crystal & space group & case & functional & ground-state q_Bader(Al) [e] & defect-induced change in the Bader charge on aluminum [e] \\
\hline
alpha-alumina & R-3c, No. 167 & N replacing O neighboring Zr replacing Al, charge 0, atom: Al with 1 N at 1.84 Å and 5 O at 1.86 to 2.01 Å, 1.8 Å from the defect & r²SCAN & 2.50 & -0.01 \\